Hf2NbTc3 (space group No. 123) was studied in vdW-DF3-opt2, where its magnetic moment per atom equals 0.00 μB per atom.